Computed values

A Ga atom (bonded to 4 O; 3.54 Å from the defect) at an O vacancy (charge 0; the missing O was bonded to 2 Ga and 1 Zn; nearest metals Ga at 1.4 Å, Zn at 1.9 Å, Ga at 2.0 Å, Ga at 3.3 Å and Ga at 3.4 Å) in amorphous Ga-Zn oxide (Ga:Zn = 1:1) was studied in r²SCAN (remark: such values missed their lab check; a learned potential made the glass), where its ⁷¹Ga C_Q equals -9.8 MHz and its asymmetry parameter η of the electric field gradient tensor equals 0.80.
A Ga atom (bonded to 4 O at 1.84 to 1.89 Å) (the lower in coupling of 2 such) in amorphous Ga-Zn oxide (Ga:Zn = 5:1) (defect-free, quenched sample 7) was studied in HSE06 on r2SCAN geometries (remark: such values missed their lab check; a learned potential made the glass), where its ⁷¹Ga C_Q equals -15.7 MHz.
Within HSE06 on r2SCAN geometries, a Ga atom (bonded to 4 O; 3.29 Å from the defect) at an O vacancy (charge +2; the missing O was bonded to 3 Ga; nearest metals Ga at 2.4 Å, Ga at 2.7 Å, Ga at 2.9 Å, Ga at 3.3 Å and Ga at 3.5 Å) in In-Ga-Zn oxide (amorphous, 1:4:1 metal atomic ratio) (remark: such values missed their lab check; a learned potential made the glass) is found to have a ⁷¹Ga C_Q of 24.5 MHz.
A Ga atom (bonded to 4 O; 3.72 Å from the defect) at interstitial H (charge -1; as H on metal; nearest metals In at 1.8 Å, In at 2.2 Å, Zn at 2.8 Å, In at 3.2 Å and Ga at 3.4 Å) in In-Ga-Zn oxide (amorphous, 3:2:1 metal atomic ratio) was studied in LAK on r2SCAN geometries (remark: such values missed their lab check; a learned potential made the glass; usually not the lowest form at this charge), where its ⁷¹Ga C_Q equals 14.0 MHz.
Within HSE06 on r2SCAN geometries, a Ga atom (neighbours O at 1.86, 1.91, 1.93 and 1.98 Å; H at 1.80 Å; nearest metal Ga at 2.74 Å; 1.8 Å from the defect) at an O vacancy holding two H (charge +2; as one H on metal and a hydroxyl; the missing O was bonded to 1 In and 2 Ga; nearest metals Ga at 1.8 Å, Ga at 1.9 Å, In at 2.3 Å, Ga at 3.1 Å and Ga at 3.3 Å) in In-Ga-O in the amorphous phase (In:Ga at. ratio 1:5) (remark: such values missed their lab check; a learned potential made the glass) is found to have a ⁷¹Ga C_Q of 22.8 MHz and an asymmetry parameter η of the electric field gradient tensor of 0.15.
A Ga atom (neighbours O at 1.87, 1.88, 1.99 and 2.00 Å; H at 1.63 Å; nearest metal Ga at 2.89 Å; 1.63 Å from the defect) at an O vacancy holding one H (charge -1; as H on metal; the missing O was bonded to 2 Ga and 1 Zn; nearest metals Zn at 1.8 Å, Ga at 1.8 Å, Ga at 2.4 Å, Ga at 3.0 Å and Ga at 3.2 Å) in Ga-Zn-O in the amorphous phase (Ga:Zn at. ratio 2:1) was studied in HSE06 on r2SCAN geometries (remark: such values missed their lab check; a learned potential made the glass; it may ionize in a larger cell; metals trap two of the electrons), where its ⁷¹Ga C_Q equals -7.8 MHz and its asymmetry parameter η of the electric field gradient tensor equals 0.39.
Within HSE06 on r2SCAN geometries, a Ga atom (neighbours O at 1.86, 1.88, 1.90, 2.00 and 2.15 Å; nearest metal Ga at 2.96 Å; 2.19 Å from the defect) at an O vacancy (charge +2; the missing O was bonded to 3 In and 1 Ga; nearest metals In at 2.0 Å, In at 2.0 Å, Ga at 2.2 Å, In at 2.6 Å and Ga at 3.7 Å) in In-Ga-O in the amorphous phase (In:Ga at. ratio 3:1) (remark: such values missed their lab check; a learned potential made the glass; the sign means little, as η is near 1) is found to have a ⁷¹Ga C_Q of 13.7 MHz and an asymmetry parameter η of the electric field gradient tensor of 0.97.
A Ga atom (bonded to 6 O; to 5 O without the defect; 2.49 Å from the defect) at interstitial H (charge -1; as a hydroxyl; nearest metals Ga at 2.5 Å, Ga at 2.5 Å, Ga at 2.5 Å, Ga at 2.6 Å and In at 2.8 Å) in In-Ga-O in the amorphous phase (In:Ga at. ratio 1:2) was studied in LAK on r2SCAN geometries (remark: such values missed their lab check; a learned potential made the glass; metals trap two of the electrons, and in HSE06 such forms are almost never as stable as charge +1; includes a lasting rearrangement of the glass), where its ⁷¹Ga C_Q equals -19.5 MHz.
Within r²SCAN, a Ga atom (bonded to 4 O at 1.82 to 1.93 Å) in am-Ga2O3 (defect-free, melt-quenched sample 6) (remark: such values missed their lab check; a learned potential made the glass) is found to have a ⁷¹Ga C_Q of -19.6 MHz and an asymmetry parameter η of the electric field gradient tensor of 0.58.
Within HSE06 on r2SCAN geometries, a Ga atom (bonded to 4 O at 1.82 to 1.87 Å) in In-Ga-O in the amorphous phase (In:Ga at. ratio 1:1) (defect-free, melt-quenched sample 7) (remark: such values missed their lab check; a learned potential made the glass) is found to have a ⁷¹Ga C_Q of 12.3 MHz.
A Ga atom (bonded to 4 O; 2.61 Å from the defect) at interstitial H (charge -1; as a hydroxyl; nearest metals Zn at 2.4 Å, Ga at 2.6 Å, Zn at 2.6 Å, Ga at 2.6 Å and Zn at 3.0 Å) in Ga-Zn-O in the amorphous phase (Ga:Zn at. ratio 1:2) was studied in r²SCAN (remark: such values missed their lab check; a learned potential made the glass; metals trap two of the electrons, and in HSE06 such forms are almost never as stable as charge +1), where its ⁷¹Ga C_Q equals 15.3 MHz and its asymmetry parameter η of the electric field gradient tensor equals 0.48.
Within HSE06 on r2SCAN geometries, a Ga atom (neighbours O at 1.82, 1.82, 1.84 and 1.93 Å; nearest metal Zn at 2.82 Å; 3.68 Å from the defect) at an O vacancy (charge +2; the missing O was bonded to 1 In, 1 Ga and 2 Zn; nearest metals Ga at 2.0 Å, Zn at 2.1 Å, Zn at 2.5 Å, In at 2.7 Å and Ga at 3.5 Å) in In-Ga-Zn oxide (amorphous, 1:3:2 metal atomic ratio) (remark: such values missed their lab check; a learned potential made the glass; includes a lasting rearrangement of the glass; the sign means little, as η is near 1) is found to have a ⁷¹Ga C_Q of 13.6 MHz and an asymmetry parameter η of the electric field gradient tensor of 0.92.
Within r²SCAN, a Ga atom (with a share of the trapped electrons; neighbours O at 1.90, 1.93 and 1.95 Å; nearest metal In at 2.60 Å; 1.97 Å from the defect) at an O vacancy holding one H (charge -1; as H on metal; the missing O was bonded to 1 In, 2 Ga and 1 Zn; nearest metals In at 1.6 Å, Ga at 2.0 Å, Ga at 2.1 Å, Zn at 2.7 Å and Ga at 3.5 Å) in In-Ga-Zn oxide (amorphous, 2:3:1 metal atomic ratio) (remark: such values missed their lab check; a learned potential made the glass; it may ionize in a larger cell; metals trap two of the electrons, and in HSE06 such forms are almost never as stable as charge +1) is found to have a ⁷¹Ga C_Q of -22.2 MHz and an asymmetry parameter η of the electric field gradient tensor of 0.69.
Within HSE06 on r2SCAN geometries, a Ga atom (bonded to 4 O; 3.74 Å from the defect) at an O vacancy (charge +2; the missing O was bonded to 2 Ga and 1 Zn; nearest metals Ga at 2.5 Å, Zn at 2.7 Å, Ga at 2.7 Å, Ga at 2.9 Å and Ga at 3.1 Å) in In-Ga-Zn oxide (amorphous, 1:2:1 metal atomic ratio) (remark: such values missed their lab check; a learned potential made the glass) is found to have a ⁷¹Ga C_Q of -23.8 MHz.
A Ga atom (bonded to 4 O; 3.04 Å from the defect) at interstitial H (charge -1; as H on metal; nearest metals In at 1.8 Å, Ga at 2.5 Å, Ga at 2.8 Å, Ga at 2.9 Å and Ga at 3.0 Å) in amorphous In-Ga oxide (In:Ga = 2:1) was studied in LAK on r2SCAN geometries (remark: such values missed their lab check; a learned potential made the glass; usually not the lowest form at this charge; includes a lasting rearrangement of the glass), where its ⁷¹Ga C_Q equals 22.5 MHz.
Within HSE06 on r2SCAN geometries, a Ga atom (bonded to 4 O; 2.87 Å from the defect) at interstitial H (charge -1; as a hydroxyl; nearest metals Zn at 2.5 Å, In at 2.6 Å, In at 2.7 Å, In at 2.7 Å and In at 2.7 Å) in melt-quenched amorphous InGaZnO4 (quench rate 3 K/ps) (remark: such values missed their lab check; a learned potential made the glass; metals trap two of the electrons, and in HSE06 such forms are almost never as stable as charge +1; includes a lasting rearrangement of the glass) is found to have a ⁷¹Ga C_Q of -10.6 MHz.
Within LAK on r2SCAN geometries, a Ga atom (bonded to 4 O; 3.00 Å from the defect) at interstitial H (charge -1; as H on metal; nearest metals Zn at 1.6 Å, Ga at 2.2 Å, Ga at 2.6 Å, Ga at 3.0 Å and Zn at 3.1 Å) in In-Ga-Zn oxide (amorphous, 1:1:4 metal atomic ratio) (remark: such values missed their lab check; a learned potential made the glass; usually not the lowest form at this charge; includes a lasting rearrangement of the glass) is found to have a ⁷¹Ga C_Q of -21.1 MHz.
A Ga atom (neighbours O at 1.81, 1.83, 1.88 and 1.98 Å; nearest metal In at 2.99 Å; 2.44 Å from the defect) at interstitial H (charge +1; as a hydroxyl; nearest metals Ga at 2.4 Å, Zn at 2.6 Å, Zn at 2.7 Å, In at 2.7 Å and Ga at 3.0 Å) in amorphous In-Ga-Zn oxide (In:Ga:Zn = 2:1:3) was studied in r²SCAN (remark: such values missed their lab check; a learned potential made the glass), where its ⁷¹Ga C_Q equals 26.3 MHz and its asymmetry parameter η of the electric field gradient tensor equals 0.50.